When the (110) surface of TaCo2Ag [Fm-3m] (6.4 Å film) is calculated with EAM (force field), the surface energy σ is 1.5 J/m2.

We ran HSEsol on a neutral chlorine vacancy defect (6-fold site) in Suzuki-type Li₆MgCl₈ [Fm-3m] (30-atom cell) and found that its calculated widest gap in the density of states around EF is 4.388 eV, its calculated ε(lowest unoccupied) − ε(highest occupied) is 0.960 eV, its net spin magnetic moment per cell is 0.998 Bohr magnetons and its maximum atom-resolved spin moment is 0.019 Bohr magnetons.

We ran DFT (r2SCAN) on a (0001)-oriented D019 Ti₃In surface (9.5 Å film) and found that its work function Φ is 4.3 eV.

We ran PBE+D3 on a mercury-on-gold substitution (4-fold site) in beta-AuSe (1 in 16) and found that its N(E) within ~0.4 eV of EF is 0.235 states/eV per atom.